With B3LYP-D4/C-PCM, we obtain for the aqueous oxidation of the Si-Si bond of SiF-Si at a corner of a ten-atom cage cut from silicon and capped with H, as on a (111) face (a cluster model of silicon) by H2SO5 (3 further explicit waters, etchant at 1 mol/L, its parts already together, one-step oxidation) (remark: this method missed its lab check) a free energy rise between the two structures that determine the ωB97M-V barrier (25 °C) of 106.6 kJ/mol.
Calculations on interstitial H near the interface of SiO2 on the polar faces of GaN (1.5 Å into the amorphous SiO2 from interface 1, the Ga face, (0001), of GaN against SiO2, bonded to 1 O at charge +1, bonded to 1 Ga at charge -1) with HSE06 (remark: one site in one model; the H stays a proton, with its electrons on the stack's own atoms; this method missed its lab check) yield a Fermi contact coupling of 69Ga at the atom carrying the most spin, charge state 0 of 3256.9 MHz.
With r2SCAN+rVV10, we obtain for a surface N atom (bonded to 4 Al; 0.1 Å below the adsorbate-free surface's top heavy atom) beside reacted F2 (split into 2 × F (on Al)) on bare AlN(10-10) (coverage 1.08 per nm²) (remark: other products may be lower) a distance from N to its nearest bonded Al neighbour of 1.87 angstrom and a d_max(N–Al) of 1.89 angstrom.
With RPBE, we obtain for N diffusion along the coincidence interface of Mo(110) with TiN(001) (matched at 12:10 surface cells, rotated by 26.2°, TiN strained by -1.9% and -4.1%) (remark: the same calculation in r2SCAN missed its lab check; an idealized interface) a relative energy of substitutional N, referenced to the most stable N state there of 1.00 eV and an energy of the N interstitial relative to the lowest-energy N configuration there of 0.00 eV.
Calculations on an ordered monolayer of the carboxylic acid C7H5F9O2 (R-COOH → RCOO* + H*, R = 1H,1H,2H,2H-perfluorohexyl, H* on a surface anion) on bare α-Al2O3(0001) (2.56 molecules per nm², 1 per cell) with rev-vdW-DF2 (remark: not checked against measurements; includes a rearrangement of the surface) yield a ΔE_rxn per molecule (vs uncoated surface + gas, negative if favourable) of -2.65 eV and a monolayer formation energy per unit area from the uncoated surface and the gas (negative if favourable) of -6.8 eV/nm².
With RPBE//rev-vdW-DF2, we obtain for SiH3SiH2 adsorbed on Ir(211) precovered with 12.8 F per nm² (1.09 nm² cell) (remark: the same calculation in rev-vdW-DF2 missed its lab check on clean surfaces; the layer rearranges into a higher form than its reference, and a lower one may exist; an adsorbate has partly split; an adsorbed state may be short-lived) a ΔEf [SiH4(g)/H2(g) reference] of 0.27 eV.
With HSE06, we obtain for t-ZrO2:Ho (P42/nmc) with 18.8% Ho on the cation sublattice and 4.69% charge-compensating V_O on the O sublattice (stress-free, one quasi-random Zr26Ho6O61 cell) (remark: not checked against measurements; the tetragonal cell is distorted, and is tetragonal only on average; nearer to cubic than to tetragonal) an orientationally averaged ε∞ of 4.53.
Calculations on a single Bi atom adsorbed at a close-packed step of Pt(100) with PBEsol yield a step attachment energy at the ascending step edge, relative to the terrace (negative if bound to the step) of 0.021 eV.
With PBEsol ΔSCF on r2SCAN+rVV10 geometries, we obtain for a Si atom (in SiH3; bonded to 3 H, and to Cl of the surface) of reacted Si2H6 (split into SiH3 (on Si) and ClH3Si (with Cl from the slab, with no bond to the surface)) on Si(111) with a full monolayer of Cl, one bound to each top Si atom (coverage 0.87 per nm²) (remark: not checked against measurements; other products may be lower) a chemical shift ΔEb of the silicon 2p3/2 binding energy relative to silicon bonded to 3 hydrogen atoms and to silicon in Si2H6 vapour of 0.30 eV.
With PBEsol, we obtain for N diffusion along the coherent interface of Rh(111) with Ru(0001) (matched at 1:1 surface cells, rotated by 0°, Ru strained by -0.6% and -0.6%) (remark: the same calculation in r2SCAN missed its lab check; an idealized interface) a solute segregation energy from the preferred site in bulk rhodium (negative for binding) of -0.11 eV.
Calculations on gaseous Nb(SH)3 (name: tris(sulfanyl)niobium) with binary-encounter-Bethe (BEB) theory on G0W0 levels//ωB97X-D3(BJ) (remark: not checked against measurements) yield a total electron-impact ionization cross section at 8 eV of 0.000768 Å², a total electron-impact ionization cross section at 10 eV of 0.437 Å², a total electron-impact ionization cross section at 12 eV of 2.05 Å², a total electron-impact ionization cross section at 15 eV of 5.21 Å², a total electron-impact ionization cross section at 20 eV of 9.84 Å² and a total electron-impact ionization cross section at 30 eV of 15.3 Å².
Calculations on the gas-phase oxygen transfer Ir(acac)(cod) + N2O → IrO(acac)(cod) + N2 (acac: acetylacetonate, cod: 1,5-cyclooctadiene) with PBE0-D3(BJ)//ωB97X-D3(BJ) (remark: the same calculation in ωB97M-V missed its lab check on transition metals' reaction enthalpies; strong spin-orbit coupling is left out) yield a ΔrH(298 K) of -0.5 kJ/mol.
Calculations on fluorine at the oxygen position neighboring titanium at the zirconium position in monoclinic ZrO2 (charge -1, spin 1, on the O site with 3 Zr at a mean 2.09 Å, about C1 symmetry, nucleus: O with 3 Zr at 2.12 to 2.20 Å and 1 Ti at 2.29 Å, 2.29 Å from the atom with the most spin) with PBEsol on HSE06 geometries (remark: the sign means little, as η is near 1) yield a ¹⁷O CQ of -1.00 MHz.
Calculations on W migration by the interstitial mechanism in ZrSi2 in Cmcm (axes c < a < b) with r²SCAN (remark: not checked against measurements) yield an Em in the (010) plane of 3.38 eV, an upper limit on the migration energy for diffusion in all three dimensions of 5.93 eV and a solution energy at the highest saddle point, relative to bulk W of 5.27 eV.
Calculations on cobalt at the lanthanum position in hexagonal La2O3 (charge -2, spin 1, about C1 symmetry, nucleus: La with 7 O at 2.33 to 2.99 Å, 3.43 Å from the atom with the most spin, mean of 2 alike) with HSE06 (remark: hardly checked against measurements for such a metal; the isotropic part lacks core polarization) yield a ¹³⁹La Fermi contact hyperfine coupling of -2.94 MHz and an anisotropic ¹³⁹La hyperfine coupling constant b (A∥ = a + 2b) of -0.31 MHz.
Calculations on an O atom (bonded to 4 In; 2.83 Å from the defect) at an O vacancy with one H 2.6 Å away (charge -1; as H on metal; the missing O was bonded to 2 In and 1 Ga; the metals nearest to the vacant site are Ga at 1.6 Å, In at 1.9 Å, In at 2.0 Å, Ga at 3.6 Å and In at 3.7 Å) in amorphous In-Ga oxide (In:Ga = 1:1) with LAK on r2SCAN geometries (remark: such values missed their lab check; a learned potential made the glass; metals trap two of the electrons, and in HSE06 such forms are almost never as stable as charge +1) yield a ¹⁷O quadrupole coupling constant (C_Q) of 2.58 MHz.